Simulation summary

PBE0 gives Ba4ZrSnTi2O12 in Pmm2 (remark: doubtful: it includes the strain energy of another functional's geometry) an energy of mixing from Ba2SnTiO6 and Ba2ZrTiO6 in the Amm2 structure of -8.947 meV/atom.